Simulation summary

Q: What does mBJ give for β-bismuth oxide (uniaxial strain ε = -0.5% along [110])?
A: The calculated VBM–CBM gap is 2.53 eV.
In the lab, unstrained Bi2O3 (β, tetragonal, P-421c) shows a band gap of 2.58 eV.

Task: estimate the PET-OMat-S (machine-learned potential) result for Sn5Se4Te (I4/mmm, No. 139).
Answer: cell volume per atom 28.9 Å^3/atom

Q: What does GGA-PBEsol give for NiPtGe2 (P21/m) (on the lattice of CoNiGe2)?
A: The average DOS within approximately ±0.2 eV of the Fermi level is 0.216 states/eV per atom.

Task: estimate the PBEsol+DMFT result for the rubidium chromium sulfide RbCr5S8 (C2/m, No. 12) (biaxial ε_∥ = +1.5%, (001) plane).
Answer: highest long-lived on-site d-electron moment in the paramagnetic (PM) phase 3.089 μ_B and max. d-shell μ_inst 3.305 μ_B

Q: What does GGA-PBEsol give for the La-Cu-Al compound La3Cu4Al4 (I-43m, No. 217)?
A: The power reflection coefficient at 589 nm is 63.09 %, the n(589 nm) is 3.178, the imaginary refractive index (589 nm) is 4.122, the n(193 nm) is 0.999 and the imaginary refractive index (193 nm) is 1.833.

Task: estimate the GGA-PBEsol result for the Co-Pt-Pd compound CoPtPd5 (R3m, No. 160).
Answer: magnetization M 0.44 μB/atom

Q: What does r²SCAN give for the scandium oxide Sc3O (P6_322, No. 182) (biaxial ε_∥ = +1.5%, (0001) plane)?
A: The cell length a is 5.734 Å, the unit-cell edge length c is 5.173 Å, the calculated density is 3.402 g/cm³, the ⟨d_NN⟩ is 2.264 Å, the minimum distance from O to its nearest neighbors is 2.264 Å and the longest O bond length in the first coordination shell is 2.264 Å.

Q: What does HSE give for the barium calcium silver arsenide BaCaAg2As2 (P-3m1, No. 164) (uniaxial strain ε = +0.75% along [11-20])?
A: The average transverse strain is -0.209 %.

Q: What does HLE17 give for the Ti-Cr-Pd compound TiCrPd4 (C2/m, No. 12) (remark: not the ground state; doubtful)?
A: The calculated VBM–CBM gap is 0.00 eV.

Q: What does EV93 give for the Ta-Ni-Ga compound TaNiGa (Cmcm, No. 63)?
A: The calculated VBM–CBM gap is 0.00 eV.

Q: What does MGGAC give for the manganese copper phosphide MnCu5P (P4/mmm, No. 123)?
A: The calculated VBM–CBM gap is 0.00 eV.

Task: estimate the HSE result for Y3Ga5O12 (Ia-3d).
Answer: calculated VBM–CBM gap 5.36 eV
Experimentally, it has a band gap of 6.6 eV (garnet, 298 K).

Task: estimate the GGA-PBEsol result for Ba2BiSbO6 (Cm, No. 8) (remark: doubtful).
Answer: imaginary refractive index (589 nm) 0.614

Q: What does GGA-PBEsol give for the indium gallium aluminum phosphide InGa2Al2P5 (I-4m2, No. 119) (-4.5% (001) biaxial strain, out-of-plane dimension fixed)?
A: The ⟨d_NN⟩ is 2.311 Å, the minimum distance from Al to its nearest neighbors is 2.305 Å and the longest Al bond length in the first coordination shell is 2.306 Å.

Task: estimate the r²SCAN result for lithium uranate (Li2UO4) (Cmmm, No. 65).
Answer: hole effective mass (harmonic mean over directions) 2.630 m0

Task: estimate the GGA-PBEsol result for Zr4MoGa3 (I4/mcm) (at 4 GPa).
Answer: cell volume per atom 17.7 Å^3/atom

Q: What does TM give for the Ta-Ti-Ni compound TaTiNi2 (P4/mmm, No. 123)?
A: The cell volume per atom is 13.7 Å^3/atom.

Q: What does DFT-LDA give for the Ni-Ag-Cu-In compound NiAgCu2In2 (P3m1, No. 156)?
A: The average DOS within approximately ±0.2 eV of the Fermi level is 0.303 states/eV per atom.

Task: estimate the GGA-PBEsol result for GeSi12C (R3m) (+1.5% biaxial strain in the (0001) plane, other dimensions held).
Answer: average DOS within approximately ±0.4 eV of the Fermi level 0.069 states/eV per atom, E_strain 5.845 meV per atom and half-trace of the in-plane stress tensor (compression negative) 3.261 GPa

Q: What does PBEsol+SOC give for the ruthenium indium fluoride RuInF6 (R-3m, No. 166) (remark: not the ground state)?
A: The magnetization M is 0.37 μB/atom.

Task: estimate the r²SCAN result for gallium bismuthide (GaBi) (P2/m, No. 10).
Answer: ΔH_f 0.24 eV per atom

Task: estimate the HSE result for the barium calcium tin oxide BaCaSn2O6 (R32, No. 155).
Answer: cell volume per atom 13.4 Å^3/atom

Task: estimate the optPBE-vdW result for Cu2ZnGeSTe3 (Amm2).
Answer: calculated VBM–CBM gap 0.00 eV

Q: What does GGA-PBEsol give for cerium fluorosulfide (CeSF) (P4/nmm, No. 129) (biaxial ε_∥ = +0.75%, (001) plane)?
A: The magnetization M is 0.31 μB/atom.